Simulation summary

Task: estimate the scalar-relativistic r2SCAN result for the manganese–silver neutral-atom pair in isolation (lowest electronic state found, spin-unrestricted).
Answer: ⟨S**2⟩ at r = 1.2 Å 2.01, ⟨S**2⟩ at r = 1.3 Å 6.02, ⟨S**2⟩ at r = 1.4 Å 6.02, ⟨S**2⟩ at r = 1.5 Å 12.03, ⟨S**2⟩ at r = 1.6 Å 12.03 and ⟨S**2⟩ at r = 1.8 Å 12.03